Simulation summary

PtB (platinum monoboride) (I4/mmm, no. 139), (100) surface plane, t$_{film}$ = 7.6 Å
functional: r2SCAN+D3(BJ)-ATM+SOC
workfunction: 5.1 eV

Zr$_{3}$TiRh$_{4}$ (P4/mmm, no. 123)
functional: r²SCAN
formation energy: -0.8 eV per atom